Computed values

1. La3Nd2Ge3 (space group P63/mcm), (10-11) surface: r2SCAN work function 2.8 eV
2. NaHoGe2Te4 (space group P21/m): r²SCAN+rVV10 mean atomic volume 29 Å^3/atom
3. PdRuTe4 (space group P21/c), (101) surface: r²SCAN+rVV10 surface energy σ 0.8 J/m^2
4. Fe₃(AsO₃)(AsO₄)₂ (space group P1): r²SCAN+U ρ_calc 3.68 g cm⁻³